Calculated properties

trigonal Ga₆N₂P₃As in P3m1, No. 156 by DFT-PBEsol → E_f -0.2 eV per atom
Ag2Au2SnSb in P4mm by hybrid DFT (HSE06) → E_f 0.0 eV per atom
orthorhombic GeSi₉C₂ in Pmm2, No. 25 by hybrid DFT (HSE06) → E_f 0.2 eV per atom
monoclinic NaLi₃Be₂S₄ in Cm, No. 8 by optB88-vdW (remark: doubtful: it includes the strain energy of another functional's geometry) → E_f -1.3 eV per atom
trigonal CsRb₂I₃ in P-3m1, No. 164 by DFT (r2SCAN) → E_f -1.9 eV per atom
GaAl4N2P3 in I-4m2 by DFT (r2SCAN) → E_f -0.8 eV per atom
trigonal In₄P₃Sb in P3m1, No. 156 by rMS-RPBEl → E_f -0.1 eV per atom
Sr2AgAs in R-3m by MACE-MPA-0 (machine-learned potential) → E_f -0.7 eV per atom
Ba2Zn2SiSn in P-6m2 by mBEEF (remark: doubtful: it includes the strain energy of another functional's geometry) → E_f -0.5 eV per atom
orthorhombic SrLuCuSe₃ in Cmcm, No. 63 by optB88-vdW (remark: doubtful: it includes the strain energy of another functional's geometry) → E_f -1.6 eV per atom
TaNi in P4/mmm by AM05 → E_f -0.2 eV per atom
monoclinic Ba₃Sr₂SnS₆ in C2, No. 5 by GAM → E_f -1.6 eV per atom